{"formula": "SrNi2(AsO4)2", "sg": "I4_1cd", "xc": "r2SCAN+U", "density [g/cm³]": 5.27, "energy above competing phases [meV/atom]": -19}